Simulation summary

According to r2SCAN with spin-orbit coupling, rhombohedral Sn3Sb2Te6 (space group R-3m) has an Eg (r2SCAN+SOC) of 0.00 eV. According to r2SCAN with spin-orbit coupling, OsSe2 (space group Pa-3) has an Eg (r2SCAN+SOC) of 0.00 eV. According to r2SCAN with spin-orbit coupling, LiHgAs (space group Pnma) has an Eg (r2SCAN+SOC) of 0.00 eV. According to r2SCAN with spin-orbit coupling, orthorhombic ScPdAs (space group Pnma) has an Eg (r2SCAN+SOC) of 0.00 eV.